DFT results

With r2SCAN+rVV10, we obtain for a (110) rs-MgO/rs-ZnO SL (2:1 cation layers per repeat, no external stress) (remark: not checked against measurements) an energy relative to 0.667 rock-salt MgO + 0.333 wurtzite ZnO of 43.8 meV per formula unit.